DFT results

The (211) face of Sr3SiO5 (strontium oxyorthosilicate) [P4/ncc, no. 130] was studied in DFT-r2SCAN, where its surface formation energy equals 1.20 J m-2.

Within DFT-r2SCAN, the (11-21) face of intermetallic ErPdTl [P-62m, no. 189] is found to have a surface formation energy of 1.05 J m-2.

Within DFT-r2SCAN, the (10-12) face of hafnium indium nitride Hf2InN [P63/mmc, no. 194] is found to have a surface formation energy of 1.72 J m-2.

Within DFT-r2SCAN, the (10-12) face of intermetallic HfCu2 [P6/mmm, no. 191] is found to have a surface formation energy of 1.93 J m-2.

The (001) surface of Lu2MgTe4 [P2/m] was studied in r²SCAN+rVV10 (remark: may be polar), where its surface formation energy equals 0.83 J m-2.

Within DFT-r2SCAN, the (10-14) face of CaGa2O(BO3)2 [R32, no. 155] is found to have a surface formation energy of 0.75 J m-2.

Within DFT-PBEsol, the (101) face of niobium molybdenum oxide NbMo2O6 [P42/mnm, no. 136] is found to have a surface formation energy of 1.64 J m-2.

The (001) face of Ruddlesden-Popper Sr3Mo2O7 was studied in DFT-r2SCAN, where its surface formation energy equals 0.84 J m-2.

Within r²SCAN+rVV10, the (20-1) face of K2WO4 (potassium orthotungstate) [C2/m, no. 12] is found to have a surface formation energy of 0.34 J m-2.

Within DFT-r2SCAN, the (01-1) face of intermetallic Cu5Au4Al [P-1, no. 2] is found to have a surface formation energy of 1.24 J m-2.

Within DFT-r2SCAN, the (11-23) surface of BaSi4O9 [P-6c2] (remark: perhaps lowered by a distortion) is found to have a surface formation energy of 1.43 J m-2.

The (130) face of CrB-type ZrAl was studied in DFT-r2SCAN, where its surface formation energy equals 1.90 J m-2.